First-principles data

r²SCAN+rVV10 predicts that a free-standing (111) slab of monoclinic (P21/c) Hf₀.₅Zr₀.₅O₂ with 8 cation layers (Hf and Zr alternating plane by plane, 4 surface O swapped for 2 F apiece on each side of a cell of area 49 Å²) (remark: not checked against measurements) has a surface excess stress parallel to the cell edge of length 7.29 Å (positive values indicate tension) of -0.12 N/m, a surface stress in the in-plane direction orthogonal to the 7.29 Å edge of the surface cell (positive values tensile) of 1.73 N/m and a magnitude of the surface shear stress along the 7.29 Å cell edge of 0.87 N/m.